Calculated properties

Calculations on the wet-etch step in which H₃PO₄ in water breaks the Si-C bond of the SiC or SiCO model cluster SiF₃-CH₂SiH₃ (3 additional explicit water molecules, 1 M etchant, associative mechanism) with ωB97M-V/C-PCM//B3LYP-D4 (remark: this method missed its lab check) yield a ΔG_RC relative to isolated reactants (T = 25 °C) of 40.7 kJ mol⁻¹, a Gibbs energy of the first transition state relative to the separated reactants (2 Si-O bonds form, 25 °C) of 83.0 kJ/mol, a ΔG_IM relative to the sum of the isolated reactants (adduct intermediate, T = 25 °C) of 52.6 kJ mol⁻¹, a ΔG of TS2 vs. separated reactants (Si–C cleavage + H transfer, 25 °C) of 150.7 kJ mol⁻¹ and a G_rel of the product complex (25 °C, reference: infinitely separated reactants) of -59.5 kJ mol⁻¹.
Calculations on the reaction CH3CH2CH* → CH3CH2C* + H* on Si/Ti-terminated Ti5Si3(0001) with harmonic transition-state theory on RPBE//rev-vdW-DF2 (remark: the program warned about an electronic state) yield a 200 °C forward rate constant, log10(k/s⁻¹) of 8.4, a 300 °C forward rate constant, log10(k/s⁻¹) of 9.1, a 400 °C forward rate constant, log10(k/s⁻¹) of 9.7 and a log10 of the reverse rate constant in s⁻¹ at 300 °C, per site at unit coverages of -0.2.
With PBE0-D3(BJ)//ωB97X-D3(BJ), we obtain for the gas-phase addition of HF to RuO₄ to form RuO₃(OH)F (remark: not checked against measurements; a species has a lower, rearranged form) a heat of reaction ΔH at 298 K of 87.1 kJ mol⁻¹.
With ωB97M-V//ωB97X-D3(BJ), we obtain for the gas-phase protolysis TaH3Cp2 + PH3 → TaH3(PH2)Cp + CpH a quantum tunnelling correction factor at 100 °C from the Eckart model for the highest transition state of 1.6, a quantum tunnelling correction factor at 200 °C from the Eckart model for the highest transition state of 1.4, a quantum tunnelling correction factor at 300 °C from the Eckart model for the highest transition state of 1.2 and a quantum tunnelling correction factor at 400 °C from the Eckart model for the highest transition state of 1.2.
Calculations on SiH₃SiH₂ adsorbed on Si-precovered Mo(321) with 5.4 Si atoms per nm² (in-plane cell area 1.11 nm²) with rev-vdW-DF2 (remark: this method missed its lab check on clean surfaces; a bond is so stretched that an adsorbate may be little more than its pieces) yield a formation energy with SiH₄(g) and H₂(g) as reference states of -2.92 eV.
With LC-ωPBE-D3(BJ)/SMD//B3LYP-D4 with no outer waters, we obtain for the formation of [Zr(C₂H₄NO₂)(C₂H₅NO₂)(OH)(H₂O)₃]²⁺ from [Zr(C₂H₅NO₂)(OH)₂(H₂O)₄]²⁺ and C₂H₅NO₂ with release of 2 H₂O in aqueous solution (ligand, in any protonation state: glycinate) (remark: not checked against measurements, and ωB97M-V/SMD's mean absolute error on binding constants is 9.3 log units) a decadic logarithm of K_eq at 25 °C of 6.5.
Calculations on the reaction SiH2* → SiH* + H* on Rh(100) with harmonic transition-state theory on r2SCAN+rVV10//rev-vdW-DF2 (remark: the same calculation in rev-vdW-DF2 missed its lab check on barriers; no saddle, as the path falls straight to the products; a reactant or product has no intact minimum) yield a log10 of the reverse rate constant in s⁻¹ at 300 °C, per site at unit coverages of -3.2.
Calculations on Gaᵢ diffusion in alpha-quartz germanium(IV) oxide [P3₁21, #152] (path: the lowest for long-range travel along one line, charge +3) with r²SCAN (remark: a rival form or path lies close; not checked against measurements) yield a lowest principal component of the activation elastic dipole tensor, transition state minus the orientation average of the ground state (positive if the crystal expands) of -2.4 eV, an intermediate principal component of the activation elastic dipole, saddle point minus orientation-averaged ground state (positive if it expands the crystal) of -1.8 eV and a largest eigenvalue of ΔP_ij = P_ij(saddle) − ⟨P_ij(ground state)⟩ averaged over orientations (positive for lattice expansion) of 2.6 eV.
Calculations on As on Si's site next to interstitial H in 4H-SiC [P63mc] (on the quasi-cubic site of Si, net spin 1 μB at charge +1 and 0 μB at charge 0, in a metastable form at charge 0) with DD-r2SCAN + one-dimensional multiphonon theory with HSE06 coupling (remark: one charge is never the lowest (negative U); such values missed their lab check badly, and real capture can be far faster) yield a direct nonradiative multiphonon hole capture cross section at T = 300 K, initial charge state 0 of 2.8e-17 cm².
With TASK on r2SCAN+rVV10 geometries, we obtain for 2H-MoS2 (P63/mmc) with N on 2.08% of the S sites (7.7×10²⁰ cm⁻³) (bulk layered crystal, periodic array of neutral dopants, at the undoped r2SCAN+rVV10 lattice, no spin-orbit coupling) (remark: not checked against measurements) a band-unfolding weight on the Fermi surface of 55 %, a N character of the band at the Fermi surface of 10 % and a fraction of the band on the replaced host atom prior to doping, at the Fermi surface of 0.7 %.
With r²SCAN, we obtain for lithium interstitial at the As-core 30-degree Shockley partial in boron monoarsenide [F4̄3m, #216] (Burgers vector 1/6⟨112⟩, line along ⟨110⟩, glide plane (111), core structure: glide set, with its core atoms paired along the line, one defect per 13.5 Å of line) (remark: this method missed its lab check in Si; the core shifts or is rebuilt, so it depends on the defects' spacing; includes the potential of a charged line, which depends on the cell) a binding energy to the dislocation (positive = attractive) at a Fermi level 0.11 eV above the VBM of 0.22 eV and a binding energy to the dislocation (positive = attractive) at a Fermi level 0.7 eV above the VBM of 1.13 eV.
With LAK with a full core hole on r2SCAN geometries, we obtain for the O atom (of those within 4 Å) whose 1s level changes most at an O vacancy (charge 0) in a-In–Ga–Zn–O with cation ratio In:Ga:Zn = 1:3:2 (remark: such values missed their lab check; a learned potential made the glass; some sites include a lasting rearrangement of the glass) an average defect-induced shift in the absorption onset of the O K edge, same atom with and without the defect, for the 4 absorbing sites bonded to 1 In, 2 Ga and 1 Zn of -0.50 eV, an average defect-induced shift in the absorption onset of the O K edge, same atom with and without the defect, for the 3 absorbing sites bonded to 1 In, 1 Ga and 1 Zn of -0.15 eV, an average shift in the center of gravity of the O K-edge absorption spectrum relative to the same atom without the defect (32 sites) of 0.01 eV, a shift in the centre of gravity of the O K-edge absorption with respect to the same atom in the absence of the defect, minimum across 32 sites of -0.42 eV and an O K-edge absorption centroid shift relative to the same atom without the defect, maximum over 32 sites of 0.48 eV.
Calculations on a Ga atom (bonded to 4 O; 3.21 Å from the defect) at an O vacancy with one H 2.6 Å away (charge -1; as H on metal; the missing O was bonded to 4 Ga; the metals nearest to the vacant site are Ga at 1.5 Å, Ga at 1.8 Å, Ga at 2.3 Å, Ga at 2.3 Å and Ga at 3.3 Å) in Ga₂O₃ with an amorphous structure with r²SCAN (remark: not checked against measurements; a learned potential made the glass; metals trap two of the electrons; without the cell's charged background, about 0.2 eV higher per unit of positive charge; with the core hole its sign may differ) yield an initial-state Ga 1s core-level binding energy shift relative to the Ga average in the defect-free film of 0.24 eV and an initial-state gallium 1s core-electron binding energy minus that of the same atom without the defect of 0.04 eV.
With HSE06 (partly with r2SCAN force constants) + T-matrix and Boltzmann transport, we obtain for Ca on C's site in C [Fd-3m] (charge +2, 2 unpaired electrons, no free-carrier scattering, 1e20 defects/cm³) (remark: the same calculation in r2SCAN missed its lab check on dopants that give free carriers; leaves out scattering by the defect's spin or reorientation; may not be converged in the phonon mesh; rough, as its spin state depends on the k-points) a relative decrease in lattice thermal conductivity κ_L at 300 K of 81 % and an excess thermal resistivity at 300 K of 1.6 m K/kW.
Calculations on intact adsorbed CO on hydroxylated wurtzite ZnO(0001), with 5.6 bridging OH per nm² (coverage 0.92 per nm²) with r2SCAN on r2SCAN+rVV10 geometries (remark: the slab has an unscreened polarization field; a bond of the surface opens) yield a change in the vacuum energy level from the adsorbate-free to the adsorbate-covered surface of 1.19 eV.
With HSE06 on r2SCAN geometries, we obtain for an O atom (bonded to 1 In, 1 Ga and 1 Zn; 3.85 Å from the defect) at an O vacancy (charge 0; the missing O was bonded to 4 In; nearest metals In at 1.8 Å, In at 1.9 Å, In at 2.3 Å, In at 2.8 Å and Zn at 3.8 Å) in a-In–Ga–Zn–O with cation ratio In:Ga:Zn = 3:1:1 (remark: such values missed their lab check; a learned potential made the glass; the structure isn't a minimum in HSE06; includes a lasting rearrangement of the glass) a NQCC C_Q for ¹⁷O of 5.57 MHz.